Task: estimate the DFT-PBEsol result for hexagonal ZrNiCuAl (P6_3mc).
Answer: wavenumber of the lowest-lying optical phonon at the Brillouin zone centre (negative if imaginary) 122.7 1/cm, e-ph resistivity at 300 K (I ∥ ab) 34.83 μΩ cm, 300 K lattice-scattering resistivity along c 56.67 μΩ cm, electron-phonon coupling constant λ 0.365 and electron mean free path λ (300 K) 4.304 nm

Task: estimate the PET-OMat-S (machine-learned potential) result for orthorhombic BaMg2Zn2 (Cmmm).
Answer: wavenumber of the lowest-lying optical phonon at the Brillouin zone centre (negative if imaginary) 55.23 1/cm

Q: What does DFT-r2SCAN give for trigonal GaB2As3 (P3m1) (in the GaB2P3 lattice)?
A: The wavenumber of the lowest-lying optical phonon at the Brillouin zone centre (negative if imaginary) is 64.73 1/cm.

Q: What does DFT-r2SCAN give for GeSn6C (P3m1) (+1.2% biaxial strain in the (0001) plane)?
A: The wavenumber of the lowest-lying optical phonon at the Brillouin zone centre (negative if imaginary) is 30.37 1/cm.

Q: What does PET-OMat-S (machine-learned potential) give for hexagonal NaGeAs (P6_3mc)?
A: The wavenumber of the lowest-lying optical phonon at the Brillouin zone centre (negative if imaginary) is 36.18 1/cm, the directionally averaged lattice thermal conductivity κ_L at 300 K is 2.654 W/(m K), the basal-plane (⊥ c) lattice thermal conductivity at T = 300 K is 3.415 W/(m K), the c-axis κ_lat at 300 K is 1.133 W/(m K) and the Tr(κ_L)/3 at 300 K with zero isotopic mass variance is 2.691 W/(m K).

Q: What does HISS give for tetragonal Pt3Ni2Au (P4/mmm) (remark: doubtful)?
A: The wavenumber of the lowest-lying optical phonon at the Brillouin zone centre (negative if imaginary) is -320.8 1/cm.

Task: estimate the PET-OMat-S+D3(BJ) (machine-learned potential) result for cubic Rb2CsRhF6 (Fm-3m).
Answer: wavenumber of the lowest-lying optical phonon at the Brillouin zone centre (negative if imaginary) -87.95 1/cm

Task: estimate the SevenNet-l3i5 (machine-learned potential) result for Y2CrN (R-3m) (+1.5% biaxial strain in the (0001) plane).
Answer: wavenumber of the lowest-lying optical phonon at the Brillouin zone centre (negative if imaginary) 101.7 1/cm